Simulation summary

We ran DFT-r2SCAN on WCo3PtNi3 (#115) (remark: doubtful: it includes the strain energy of another functional's geometry) and found that its formation energy per atom is 0.03 eV per atom.
We ran MACE-MPA-0 (machine-learned potential) on CuAg3O2 (#166) and found that its formation energy per atom is -0.27 eV per atom.
We ran MACE-MPA-0 (machine-learned potential) on Mn2PtPd (Pmmm) (remark: not the ground state) and found that its formation energy per atom is -0.32 eV per atom.
When In6Se7 (P21/m) is calculated with DFT-PBEsol (remark: doubtful: it includes the strain energy of another functional's geometry), the formation energy per atom is -0.46 eV per atom.
When SiO2 (#63) is calculated with DFT (LDA), the formation energy per atom is -3.13 eV per atom. In the lab, SiO2 (alpha quartz, P3121) shows a formation enthalpy of -910.94 kJ/mol, or -3.1471 eV/atom.
We ran PBE+D3(BJ) on K3ClBr2 (#156) (P3m1-ordered, unlike-pair fraction 12%) (remark: doubtful: it includes the strain energy of another functional's geometry) and found that its formation energy per atom is -1.99 eV per atom.
When defect stannite ZnIn2Se4 is calculated with DFT-PBE (remark: doubtful: it includes the strain energy of another functional's geometry), the formation energy per atom is -0.59 eV per atom.
When Ga4NPAs2 (#39) is calculated with PET-OMAD-S+D3(BJ) (machine-learned potential), the formation energy per atom is -0.30 eV per atom.
We ran DFT-PBE on LiCuH2 (#166) (relaxed from C2/m) and found that its formation energy per atom is -0.12 eV per atom.
When In3Ga2AlSb6 (#5) is calculated with r²SCAN+D3(BJ), the formation energy per atom is -0.20 eV per atom.
When WSeTe (#187) is calculated with DFT-r2SCAN (remark: doubtful: it includes the strain energy of another functional's geometry), the formation energy per atom is -0.31 eV per atom.
We ran PET-OMat-S (machine-learned potential) on CdCl2-type NiCl2 (R-3m) (remark: doubtful: it includes the strain energy of another functional's geometry) and found that its formation energy per atom is -0.80 eV per atom. In experiments on NiCl2 (R-3m), the formation enthalpy is -73 kcal/mol (298 K).
We ran MACE-MPA-0 (machine-learned potential) on Ba3HfTi2O9 (#38) and found that its formation energy per atom is -3.32 eV per atom.
When Sc5YN6 (#12) is calculated with MACE-MPA-0 (machine-learned potential), the formation energy per atom is -1.89 eV per atom.
We ran vdW-DF-cx on Y3InN4 (R-3m) and found that its formation energy per atom is -1.68 eV per atom.
When Zn3AlGaO6 (#160) is calculated with SevenNet-l3i5+D3(BJ) (machine-learned potential), the formation energy per atom is -1.90 eV per atom.